First-principles data

PBEsol on HSE06 geometries gives the point defect Na_Ga in beta-Ga2O3 (charge -1, spin 1/2, on the Ga site with 6 O at a mean 2.00 Å, about C1 symmetry, nucleus: Ga with 6 O at 1.94 to 2.05 Å, 2.05 Å from the atom with the most spin) (remark: the isotropic part lacks core polarization) a gallium-69 contact hyperfine constant of -42.4 MHz and a Ga-69 dipolar hyperfine constant A_dip (A∥ = A_iso + 2A_dip) of -0.30 MHz. PBEsol on HSE06 geometries gives the point defect Cu_Ga in wurtzite GaN (charge +1, spin 3/2, about C3v symmetry, nucleus: Ga with 4 N at 1.93 to 1.97 Å, 3.2 Å from the atom with the most spin, mean of 9 alike) (remark: the isotropic part lacks core polarization) a gallium-69 contact hyperfine constant of -14.4 MHz and a Ga-69 dipolar hyperfine constant A_dip (A∥ = A_iso + 2A_dip) of 1.38 MHz. r2SCAN on HSE06 geometries gives the point defect F_i in InGaZnO4 in P2/m (Ga and Zn ordered in rows, charge +2, spin 3/2, about Cs symmetry, nucleus: Ga with 5 O at 1.89 to 2.10 Å, 1.9 Å from the atom with the most spin) (remark: the isotropic part lacks core polarization; in a test radical the isotropic part was over 25% off the all-electron value) a gallium-69 contact hyperfine constant of -31.0 MHz and a Ga-69 dipolar hyperfine constant A_dip (A∥ = A_iso + 2A_dip) of -0.71 MHz.